We ran hybrid DFT (HSE06) on an N dangling bond (backed by two Si) with added H near the interface of SiO2 on Si3N4 (model 2) (5.1 Å into the amorphous Si3N4 from interface 1) (remark: one site in one model; a lower structure may be missing; not checked against measurements) and found that its passivation reaction energy at the midgap Fermi level of amorphous Si$_3$N$_4$, chemical potential set by H$_2$ molecules (negative if exothermic) is -1.50 eV. When V_O + 2 H near the a-HfO$_2$/a-InGa$_3$Zn$_2$O$_8$ interface (d$_{int}$ = 0.7 Å (in a-InGa$_3$Zn$_2$O$_8$, from interface #1)) is calculated with HISS (remark: one site in one model; a nearby site is lower; a lower state of another sort isn't counted; a lower structure may be missing; the passivant doesn't stay bonded at the defect; includes a wider rearrangement of the stack; not checked against measurements), the passivation reaction energy at the midgap Fermi level of amorphous InGa$_3$Zn$_2$O$_8$, chemical potential set by H$_2$ molecules (negative if exothermic) is -4.20 eV. When carbon in place of oxygen plus added hydrogen close to where amorphous Al$_2$O$_3$ meets the (001) surface of bixbyite-phase In$_2$O$_3$ (site in bixbyite In$_2$O$_3$, depth 6.2 Å, origin at interface 1) is calculated with hybrid DFT (HSE06) (remark: one site in one model; includes a wider rearrangement of the stack; an unsure charge correction; its depth differs with its charge; the passivant doesn't stay bonded at the defect; not checked against measurements), the passivation reaction energy with respect to H$_2$ molecules, with the Fermi level at midgap of bixbyite In$_2$O$_3$ (negative = exothermic) is -0.45 eV. We ran HISS on an O vacancy with added 2 H near the interface of amorphous SiO2 on amorphous InGaZnO4 (model 2) (5.7 Å into the amorphous SiO2 from interface 2) (remark: one site in one model; includes a wider rearrangement of the stack; the passivant doesn't stay bonded at the defect; an unsure charge correction; its depth differs with its charge; not checked against measurements) and found that its passivation reaction energy at the midgap Fermi level of amorphous InGaZnO$_4$, chemical potential set by H$_2$ molecules (negative if exothermic) is -1.52 eV. We ran hybrid DFT (HSE06) on an O dangling bond (backed by one Si) with added H near the interface of SiO2 on 3C-SiC(001) (d$_{int}$ = 3.6 Å (in a-SiO$_2$, from interface #1)) (remark: one site in one model; a lower structure may be missing; this method missed its lab check) and found that its passivation reaction energy (negative if exothermic) exchanging atoms with H2 molecules (Fermi level at mid-gap of 3C-SiC) is -3.27 eV. We ran hybrid DFT (HSE06) on an O vacancy with added 2 H near the interface of SiO2 on Si0.75Ge0.25(001) strained to Si (0.3 Å into the Si0.75Ge0.25 from interface 1) (remark: one site in one model; not checked against measurements) and found that its energy change upon passivation, with atoms supplied by or released as H$_2$ molecules and the Fermi energy at the center of the Si$_{0.75}$Ge$_{0.25}$ bandgap (negative when exothermic) is -0.42 eV. We ran HISS on a Si vacancy with added 4 H near the interface of HfO2 on Si(001) (3.1 Å into the Si from interface 1, the upper (001) face of Si against HfO2) (remark: one site in one model; includes a wider rearrangement of the stack; its rebonding leaves an atom further out short of a bond; its depth differs with its charge; not checked against measurements) and found that its reaction energy ΔE for passivation with a reservoir of H$_2$ molecules (Fermi level in the middle of the silicon band gap, negative when exothermic) is -2.43 eV. When V_In + 3 H near the a-HfO$_2$/a-In$_2$O$_3$ interface (d$_{int}$ = 3.0 Å (in a-In$_2$O$_3$, from interface #1)) is calculated with HISS (remark: one site in one model; includes a wider rearrangement of the stack; an unsure charge correction; not checked against measurements), the passivation reaction energy at the midgap Fermi level of amorphous In$_2$O$_3$, chemical potential set by H$_2$ molecules (negative if exothermic) is -7.98 eV.